Within one-shot HSE06 on r2SCAN+rVV10 orbitals and geometries, a 6-cation-layer (0001) free-standing slab of La₂O₃ in the hexagonal P-3m1 phase (2×2 periodicity, unpassivated, Sc substituted for La at 1 per 53 Å² cell in cation layer 2 from the surface, orientation indexed to a = 3.9 Å, b = 3.9 Å, c = 6.1 Å) (remark: the same calculation in r2SCAN+rVV10 missed its lab check) is found to have a scandium segregation energy relative to the mid-slab position, negative values favorable of -0.142 eV per Sc.
Mn at a Si site of the coincidence interface joining the (110) face of tetragonal MoSi₂ to the (0001) face of β-Si₃N₄ (energetically preferred site, 0.53 nm² of interface per solute atom, 3:1 surface cells matched at 29.9°, mismatch strain of 3.1% and 2.8% taken up by Si₃N₄) was studied in DFT (r2SCAN) (remark: an idealized interface, with no sites tried inside the Si3N4), where its shortest Mn–N interatomic distance involving the solute equals 2.01 Å, its shortest Mn–Si interatomic distance involving the solute equals 2.56 Å, its shortest Mn–Mo interatomic distance involving the solute equals 2.60 Å, its QTAIM charge of the Mn solute equals 0.62 e, its μ_Hirshfeld(Mn solute) equals 2.77 μ_B and its Mn solute Voronoi volume equals 13.3 Å^3.
Pt incorporated on the Cd sublattice in ordered Mg₀.₇₅Cd₀.₂₅Te in No. 215 (ordered alloy, chemical potentials referenced to the elemental phases) was studied in hybrid DFT (HSE06) (remark: a hybrid suits this metal reservoir poorly; not checked against measurements), where its energy of defect formation with the Fermi level at the gap centre equals 2.22 eV, its favored charge state for the Fermi level at the gap center equals 0.00 e, its formation energy at the VBM for charge state +1 equals 1.65 eV, its formation energy at the VBM for charge state 0 equals 2.22 eV, its formation energy at the VBM for charge state -1 equals 3.77 eV and its formation energy at the VBM for charge state -2 equals 6.16 eV.
Mo dissolved in TaN in No. 189 (element-rich limits at μi = μi(pure element) or where a vacancy formation energy reaches zero, other compounds neglected) was studied in DFT (r2SCAN) (remark: not checked against measurements; may not be converged with the cell's size; this route is in doubt), where its activation energy for interstitial diffusion at equilibrium under Ta-rich conditions, referenced to the most stable site equals 9.82 eV and its activation energy for interstitial diffusion at equilibrium under N-rich conditions, referenced to the most stable site equals 12.52 eV.
Within DFT (PBEsol), In diffusion along the (10-11)[1-210] symmetric tilt grain boundary in hcp Ru (remark: the same calculation in r2SCAN missed its lab check) is found to have an activation energy for migration of the In–vacancy pair on Ru sites along [1-210] of 2.33 eV and an activation energy for migration of the In–vacancy pair on Ru sites along [10-1-2] of 3.12 eV.
A surface O atom (bonded to 2 Zr, and to Mo of the adsorbate; 0.1 Å above the adsorbate-free surface's top heavy atom) beside intact adsorbed MoOCl4 on bare monoclinic ZrO2(-111) (coverage 0.75 per nm²) was studied in PBEsol ΔSCF on r2SCAN+rVV10 geometries (remark: its lab check passed, but had no case like this; partly dissociated, with a bond stretched by over 18%), where its O 1s core ionization energy (relative to the vacuum level of the surface with no adsorbate, calibrated using one experimental peak) equals 536.12 eV and its O 1s CLS relative to the substrate component equals 0.78 eV.
Within PBE0-D3(BJ) on r2SCAN+rVV10 geometries, the reaction B-O + HCl → B-Cl + H-O of one molecule with one B-O bond in BSG (Si₃₀B₈O₇₂, B:Si = 4:15) (at a representative 1.36 Å B–O bond, attacked B coordinated by 3 O, leaving O by 1 B and 1 Si, B–O–Si angle 149°) (remark: the glass is a bond-switching model; the attacked bond doesn't fully break) is found to have a calculated zone-center band gap of the transition-state supercell of 7.18 eV and a calculated product-state energy gap of the cell at the Gamma point of 7.34 eV.
A defect pair of substitutional B and substitutional O in cubic diamond (C) (global-minimum configuration found for each charge state) was studied in DD-r2SCAN (remark: the spin is unsure), where its relaxation volume at charge -1, Fermi level at the top of the valence band equals 5.6 Å^3, its trace of the relaxation volume tensor for q = -1, EF at the CBM equals 4.7 Å^3, its lower bound over defect orientations of the formation energy change per unit tensile biaxial strain in the (001) plane, charge -1, Fermi level at VBM equals -335 meV/%, its (dE_f/dε_∥)_max over orientations, (001) biaxial strain, tension positive, q = -1, EF = E_VBM equals -205 meV/%, its dE_f/dε for uniaxial stress ∥ [110] (ε > 0 in tension, q = -1, EF = E_VBM, min. over orientations) equals -209 meV/% and its max ∂E_form/∂ε for [110] uniaxial stress, tension positive, maximum taken over orientations, charge state q = -1, εF = VBM equals 6 meV/%.
Within PBEsol on r2SCAN geometries, Hf migration by the vacancy mechanism in Ti2N in P42/mnm (on Ti's site, paired with a vacancy of Ti) (remark: not checked against measurements) is found to have a solute–vacancy binding energy (positive = attractive) of 0.17 eV.
Rh(Me-amd)(CO)2 adsorbed on Rh(111) precovered with 5.7 NH per nm² (1.57 nm² cell, Me-amd: N,N'-dimethylacetamidinate) was studied in rev-vdW-DF2, where its adsorbate net charge from Bader charge analysis equals -0.38 e, its ΔΦ (after minus before adsorption) equals -0.25 eV and its highest harmonic vibrational frequency of the adsorbate equals 3051 cm-1.
Within PBEsol on r2SCAN geometries, Cr migration by the interstitial mechanism in Ta2C in P-3m1 (remark: not checked against measurements) is found to have a migration barrier within the (001) plane of 2.97 eV, an upper bound on the migration barrier for three-dimensional diffusion of 4.15 eV and a formation energy of the highest transition state for Cr migration, referenced to bulk Cr of 7.83 eV.
the mono-pyridine adduct NbF₅(py) dissociating in the gas phase to NbF₅ and free pyridine (py: pyridine) was studied in ωB97M-V//ωB97X-D3(BJ) (remark: not checked against measurements), where its energy required to break the bond at T = 0 K equals 1.32 eV.
A Ga atom (neighbours O at 1.85, 1.86, 1.87 and 2.06 Å; H at 1.89 Å; nearest metal Ga at 2.81 Å; 1.45 Å from the defect) at an O vacancy holding one H (charge 0; as H on metal; the missing O was bonded to 1 In and 3 Ga; nearest metals Ga at 1.4 Å, Ga at 2.2 Å, In at 2.3 Å, Ga at 2.7 Å and Ga at 3.3 Å) in amorphous oxide of In and Ga in the atomic ratio 1:2 was studied in LAK on r2SCAN geometries (remark: not checked against measurements; a learned potential made the glass; it may ionize in a larger cell; the isotropic part lacks core polarization; this form is never the stable one in HSE06), where its Ga-69 isotropic HFCC equals 204 MHz, its smallest-magnitude ⁶⁹Ga A-tensor principal value equals 186 MHz, its principal value of A(⁶⁹Ga) with the second-largest magnitude equals 187 MHz and its ⁶⁹Ga hyperfine coupling Azz (largest-magnitude principal value) equals 241 MHz.
Within DFT (r2SCAN), H at an interstitial site in amorphous In-Ta oxide (In:Ta = 5:1 at. ratio) (defect charge -1, In–H bond of 1.71 Å, H to nearest O 2.25 Å) (remark: a learned potential made the glass; this method's wavenumbers just missed their lab check) is found to have a highest hydrogen mode frequency, harmonic of 1830 cm-1 and a q_Bader(H) of -0.34 e.
The recoil ejection of Hf from the surface of aminated monoclinic HfO₂(001) with 3.8 bridging NH₂ and 3.8 bridging OH per nm² (Hf launched straight out along the surface normal, E_recoil = 12.29 eV, 5×Hf-O + 1×Hf-N bonds, 2.15 Å under the highest atom, A = 1.06 nm², T = 0 K, one run) was studied in r2SCAN molecular dynamics (remark: may be off, as the trajectory didn't conserve energy well), where its increase in potential energy at t = 206.8 fs equals 9.19 eV, its increase in potential energy at t = 260.8 fs equals 9.49 eV, its increase in potential energy at t = 325.3 fs equals 9.40 eV, its increase in potential energy at t = 394.3 fs equals 9.91 eV, its increase in potential energy at t = 454.3 fs equals 9.79 eV and its increase in potential energy at t = 515.8 fs equals 10.20 eV.
interstitial O near the interface of Al2O3 on Al0.25Ga0.75N(0001) (0.9 Å into the amorphous Al2O3 from interface 1, the Ga face, (0001), of Al0.25Ga0.75N against Al2O3, bonded to 3 Al at charge +1, bonded to 3 Al at charge -2) was studied in TASK (remark: one site in one model; a metastable level in HSE06; the same calculation in HSE06 missed its lab check), where its energy of the -1/-2 transition level relative to the valence-band edge of Al₀.₂₅Ga₀.₇₅N equals 1.07 eV.